Computed values

HfS3 (P2_1/m), T/K = 600 / r²SCAN+rVV10 / lattice thermal conductivity (a): 5.1 W/(m K) / lattice thermal conductivity (b): 11 W/(m K) / lattice thermal conductivity (c): 0.85 W/(m K)
O6SrTeV (P312), T/K = 300 / DFT (r2SCAN) / lattice thermal conductivity (a): 3.6 W/(m K) / lattice thermal conductivity (b): 3.6 W/(m K) / lattice thermal conductivity (c): 2.5 W/(m K)
As2MgO4 (P4_2/mbc), T/K = 600 / DFT (r2SCAN) / lattice thermal conductivity (a): 2.5 W/(m K) / lattice thermal conductivity (b): 2.5 W/(m K) / lattice thermal conductivity (c): 5.3 W/(m K)
Ga2SSi (I-42d), T/K = 300 / DFT (r2SCAN) / lattice thermal conductivity: 13 W/(m K) / isotopically pure lattice thermal conductivity: 13 W/(m K) / lattice thermal conductivity in 100 nm grains: 5.5 W/(m K) / lattice thermal diffusivity: 7.6 mm²/s / isochoric heat capacity: 1.72 MJ/(m³ K) / heat capacity weighted anharmonic linewidth percent of frequency: 1.5